rev-vdW-DF2 gives the reaction RuOF* → RuO* + F* on Ru(0001) precovered with 5.9 I per nm² (1.02 nm² cell) (remark: the barrier may be too low, as DFT didn't follow the whole path) a stretched Ru-F bond length in the TS geometry (bond breaking) of 2.65 Å, a rigid-slab imaginary frequency at the first-order saddle point, given as a positive number of 47 1/cm, a net charge on the adsorbate at the saddle point (Bader partitioning) of -1.00 e and a ZPE(TS) − ZPE(reactant state) of 0.00 eV.